Computed values

[PET-OMat-S (machine-learned potential)] Sc3Pd [Cmcm]: lowest optical phonon frequency at Γ (imaginary shown as negative) = 71.04 cm⁻¹
[TASK] AlBN2 [R3m]: calculated band gap Eg = 4.36 eV